Calculations on the reaction Ru(dmpd)2* + O* → Ru(CH3C(CH2)CC(CH2)CH3)(dmpd)* + OH* on Ru(10-11) (dmpd: 2,4-dimethylpentadienyl) with r²SCAN+rVV10//rev-vdW-DF2 (remark: this method puts whole depositions too far uphill; close to its periodic image, so may depend on the cell's size) yield a reaction energy at infinite separation of the adsorbed species of -3.30 eV.
Calculations on the reaction Mg (adatom) + Ga (top layer) → Mg (top layer) + Ga (adatom) (an adatom's exchange into the top layer) on clean (110)-oriented GaP surface (lateral cell area of 1.25 nm²) with ωB97M-V//r²SCAN+rVV10 (remark: not checked against measurements) yield a reaction energy of 0.08 eV.
Calculations on the reaction Al(hfac)* → Al* + hfac* on Al/Cu-terminated θ-CuAl2(101) (hfac: hexafluoroacetylacetonate) with RPBE//rev-vdW-DF2 (remark: this method puts whole depositions too far uphill; the surface itself rearranges) yield a reaction energy at infinite separation of the adsorbed species of 0.91 eV.
With r²SCAN+rVV10, we obtain for the reaction In-O + H2 → In-H + H-O of one molecule with one In-O bond in In2O3 (amorphous) (for a single typical 2.11 Å bond, target In 5-fold coordinated by O, leaving O 4-fold by In at 99°, 117° and 126° to the bond) (remark: this method missed its lab check on reaction energies; a learned potential made the glass; other bonds change too; the search is unsure in glasses with a metal; reducing the cations instead may be far more favourable) a ΔE_rxn (vs. free molecule + empty glass, negative = favourable) of 1.42 eV.
With optB88-vdW//rev-vdW-DF2, we obtain for the conversion of adsorbed TiCl4 and adsorbed SiH3 into adsorbed TiCl3 and adsorbed SiH3Cl on Si/Ti-terminated Ti5Si3(0001) (remark: this method puts whole depositions too far uphill; the program warned about an electronic state) a reaction energy at infinite separation of the adsorbed species of -0.67 eV.
With r²SCAN+rVV10, we obtain for the etch step *Al + *NH2 + HCl(g) + H2O(g) → *Al-Cl + H2O(g) + NH3(g) (HCl turning NH2 into NH3, with H2O as the proton's relay) on AlN(10-10), with one NH2 on each top Al and one H on each top N (0.93 nm² cell) (remark: not checked against measurements) a net energy change from isolated reactants to isolated products of -0.92 eV, a reaction energy from separated reactants to separated products at the most favorable site found of -1.03 eV, an E(adsorbed products) − E(separated reactants) of -1.89 eV and a ΔE_des for removal of both gas-phase products of 0.96 eV.
With r²SCAN on r²SCAN+rVV10 geometries, we obtain for the reaction La-O + CH3OH → La-OCH3 + H-O of one molecule with one La-O bond in La2O3 (amorphous) (for one 2.36 Å bond chosen for a low-energy transition state, attacked La bonded to 6 O, leaving O bonded to 4 La at 98°, 102° and 103° to that bond) (remark: the same calculation in r2SCAN+rVV10 missed its lab check on reaction energies; a learned potential made the glass; other bonds change too; the search is unsure in glasses with a metal; the molecule falls apart with no barrier; the attacked bond doesn't fully break) a ΔE_rxn (vs. free molecule + empty glass, negative = favourable) of -0.53 eV.
With r²SCAN+rVV10//rev-vdW-DF2, we obtain for the reaction SiHF* → SiH* + F* on Si-terminated ZrSi2(021) (axes c < a < b) (remark: not checked against measurements) a reaction energy at infinite separation of the adsorbed species of -0.45 eV.
With PBE0-D3(BJ) on r²SCAN+rVV10 geometries, we obtain for the reaction Si-O + H2S → Si-SH + H-O of one molecule with one Si-O bond in BPSG oxide with atomic ratios B/Si = 3/14 and P/Si = 2/14 (simulation cell Si28B6P4O75) (at a typical Si–O–Si linkage of 136°, breaking bond 1.62 Å, target Si bonded to 4 O, leaving O to 2 Si) (remark: the same calculation in r2SCAN+rVV10 missed its lab check on reaction energies; the glass is a bond-switching model) a ΔE_rxn (vs. free molecule + empty glass, negative = favourable) of 1.16 eV.
Calculations on CH2NH2* → CH2* + NH2* on Al-terminated NiAl(100) with optB88-vdW//rev-vdW-DF2 (remark: not checked against measurements) yield a reaction energy at infinite separation of the adsorbed species of -1.30 eV.
Calculations on the elementary step *CH3CH(CH3)N → *CH3C(CH3)N + *H on the Ni/Si-terminated (010) facet of NiSi in the cell setting with b < a < c with optB88-vdW//rev-vdW-DF2 (remark: not checked against measurements) yield a reaction energy at infinite separation of the adsorbed species of 0.19 eV.
Calculations on the reaction O-SiH(NMe2)2* + OH → O-SiH(NMe2)(NMeCH2)* + H2O (hydrogen abstraction by a radical; following O-H* + SiH(NMe2)3 → O-SiH(NMe2)2* + HNMe2; the grafted Si is bonded to one O of the surface) on α-cristobalite SiO2(101) with 4.9 single silanols per nm² (1.63 nm² cell) with RPBE//r²SCAN+rVV10 (remark: not checked against measurements) yield a net energy change from isolated reactants to isolated products of -1.21 eV, a ΔE_rxn from separated reactants to products still adsorbed on the surface of -1.59 eV and a ΔE_des (gaseous product) of 0.39 eV.
Calculations on the elementary step MoF5* + SiI3* → MoF4* + SiFI3* on Si-terminated Mo5Si3(110) with rev-vdW-DF2 (remark: this method puts whole depositions too far uphill) yield a reaction energy at infinite separation of the adsorbed species of 1.01 eV.
With rev-vdW-DF2, we obtain for the reaction HCHO* → CH2* + O* on Rh(100) (remark: not checked against measurements) a reaction energy at infinite separation of the adsorbed species of -0.02 eV.
Calculations on the reaction Si-Si + CH3OH → Si-OCH3 + H-Si of one molecule with one Si-Si bond in hydrogenated a-SiC containing 42 atom % H (Si40C44H60 supercell) (reaction at one typical bond 2.47 Å long, with 3 C and 1 Si around the attacked silicon and 3 C and 1 Si around the outgoing one, whose remaining bonds lie 94°, 119° and 126° from the reacting bond) with rev-vdW-DF2 on r²SCAN+rVV10 geometries (remark: the same calculation in r2SCAN+rVV10 missed its lab check on reaction energies; the glass is a bond-switching model) yield a ΔE_rxn (vs. free molecule + empty glass, negative = favourable) of 0.95 eV.
With HSE06-D3(BJ)//r²SCAN+rVV10, we obtain for the reaction O-H* + MoO2Cl2 → O-MoO2Cl* + HCl (first ligand exchange) on hydroxylated m-HfO2(-111) with 2.3 terminal OH, 2.3 bridging OH and 2.3 H2O per nm² (lateral cell size 1.31 nm²) (remark: not checked against measurements; other bonds change too) a net energy change from isolated reactants to isolated products of -1.51 eV, a ΔE_rxn from separated reactants to products still adsorbed on the surface of -2.04 eV and a ΔE_des (gaseous product) of 0.53 eV.
Calculations on Al(N(CH3)2)2* + ZrF4* → Al(N(CH3)2)2F* + ZrF3* at the Al-terminated D0_23-type ZrAl3(110) surface with rev-vdW-DF2 (remark: this method puts whole depositions too far uphill) yield a reaction energy at infinite separation of the adsorbed species of 0.40 eV.
Calculations on the reaction Si-N + H2S → Si-SH + H-N of one molecule with one Si-N bond in Si2N2O (amorphous) (one 1.87 Å Si–N bond selected for low transition-state and low product energies, attacked Si with 1 O and 3 N neighbours, leaving N with 3 Si neighbours at 89° and 153° to the bond) with rev-vdW-DF2 on r²SCAN+rVV10 geometries (remark: the same calculation in r2SCAN+rVV10 missed its lab check on reaction energies; a learned potential made the glass) yield a ΔE_rxn (vs. free molecule + empty glass, negative = favourable) of -0.54 eV.
Calculations on the reaction Ir(C2H4)2(Cp)* + H* → Ir(C2H4)2* + CpH* on Ir(100) with rev-vdW-DF2 (remark: this method puts whole depositions too far uphill; a bond is so stretched that an adsorbate may be little more than its pieces) yield a reaction energy at infinite separation of the adsorbed species of -3.41 eV.
With optB88-vdW//rev-vdW-DF2, we obtain for the reaction CH2NH* → CH2* + NH* on Al-terminated Ni2Al3(10-11) (remark: not checked against measurements) a reaction energy at infinite separation of the adsorbed species of -0.88 eV.
With r²SCAN+rVV10, we obtain for the reaction S-S + H2O → S-OH + H-S of one molecule with one S-S bond in GeS2 (amorphous) (one 2.02 Å bond taken as representative, with the attacked S bonded to 1 S and 1 Ge and the leaving S bonded to 1 S and 1 Ge at an angle of 105° to the bond) (remark: this method missed its lab check on reaction energies; a learned potential made the glass) a ΔE_rxn (vs. free molecule + empty glass, negative = favourable) of 0.65 eV.
Calculations on Pt(111): cyclo[CCHCH(O)CHCH]* → cyclo[CCHCHCHCH]* + O* with rev-vdW-DF2 (remark: not checked against measurements) yield a reaction energy at infinite separation of the adsorbed species of -0.11 eV.
With RPBE//r²SCAN+rVV10, we obtain for the ligand transfer F* + AlCl(CH3)2 → Cl* + AlF(CH3)2, which hands Cl to a top Al atom (originally bonded to 5 F; already with 1 Cl in place of as many F) on α-AlF3(01-12) at its fivefold site (1.92 nm² cell) (remark: not checked against measurements; other bonds change too; the ligand ends on another atom) an energy of reaction between the separated reactants and the separated products of 0.43 eV.
Calculations on the ligand transfer F* + Zn(C2H5)2 → C2H5* + ZnF(C2H5), which hands C2H5 to a top Zn atom (originally bonded to 4 F and 1 O) on fluorinated wurtzite ZnO(10-10), with 11.9 F per nm² (1.34 nm² cell) with RPBE//r²SCAN+rVV10 (remark: not checked against measurements; other bonds change too; the surface is metastable, as it has a lower form) yield a reaction energy from the most strongly bound state found to the separated products of 0.02 eV.
With optB88-vdW//rev-vdW-DF2, we obtain for the reaction SiH3CH3* → CH3* + SiH3* on Ni-terminated δ-Ni2Si(100) (axes b < a < c) precovered with 5.7 CO per nm² (lateral cell area: 1.05 nm²) (remark: not checked against measurements; the layer rearranges into a higher form than its reference, and a lower one may exist) a reaction energy at infinite separation of the adsorbed species of 0.40 eV.
Calculations on the etch step (*Ge)(*GeH)(*Si)SiH + Cl2(g) → (*Ge)(*GeH)SiHCl + *SiCl (Cl2 breaking the Si-Si back bond) on hydrogen-passivated Si0.5Ge0.5(100)-2×1 surface with a single H bonded to every dimer atom (reacting Si initially bonded to H (1.49 Å), Si (2.36 Å), Ge (2.40 Å) and Ge (2.45 Å), breaking the 2.36 Å bond, cell area 1.22 nm²) with rev-vdW-DF2//r²SCAN+rVV10 (remark: not checked against measurements; one random arrangement of the alloy) yield a product energy minus the sum of the isolated reactant energies of -2.15 eV.
Calculations on Mo(NH3)(CO)5(ad) → Mo(NH2)(CO)5(ad) + H(ad) on β-Mo2N(001) (Mo/N-terminated) with rev-vdW-DF2 (remark: this method puts whole depositions too far uphill) yield a reaction energy at infinite separation of the adsorbed species of 0.20 eV.
Calculations on acetylacetonate ligand transfer to the Al/Ru-terminated RuAl(110) surface (AlH2(acac)* → AlH2* + acac*) (acac: acetylacetonate) with RPBE//rev-vdW-DF2 (remark: this method puts whole depositions too far uphill) yield a reaction energy at infinite separation of the adsorbed species of 2.13 eV.
With HSE06-D3(BJ)//r²SCAN+rVV10, we obtain for the reaction SiH3* → SiH2* + H* (decomposition of an adsorbed fragment; the group's H moves to a surface Ge atom that is three or more bonds from its site, and its Si atom bonds to a surface Ge atom that is two bonds from its site) at the two atoms of one dimer (Ge-SiH3 and Sn-H) on clean Ge(001)-(2×1) apart from the reaction site (lateral cell area of 2.56 nm²) (remark: not checked against measurements; a bare dimer is flat rather than buckled in some state) a reaction energy of 0.38 eV and an energy of reaction to the product, lowest-energy site found of -0.13 eV.
Calculations on the elementary step AlI* → Al* + I* on the mixed Al/Co-terminated CoAl(110) surface bearing 6.6 pre-adsorbed O per nm² (lateral cell area: 0.91 nm²) with rev-vdW-DF2 (remark: this method puts whole depositions too far uphill) yield a reaction energy at infinite separation of the adsorbed species of 0.31 eV.
With rev-vdW-DF2//r²SCAN+rVV10, we obtain for the etch step (*Ge)(*GeH)2GeH + Br2(g) → (*Ge)(*GeH)GeHBr + *GeHBr (Br2 breaking the Ge-Ge chain bond) on Ge(110):H (1 H per top Ge) (1.36 nm² slab model) (remark: not checked against measurements) a product energy minus the sum of the isolated reactant energies of -1.01 eV and an energy of reaction from isolated reactants to product at the most favorable site sampled of -1.37 eV.
Calculations on the elementary step WO(C2H5)Cl3* + * → WO(C2H4)Cl3* + H* on W(110) with rev-vdW-DF2 (remark: this method puts whole depositions too far uphill) yield a reaction energy at infinite separation of the adsorbed species of -0.84 eV.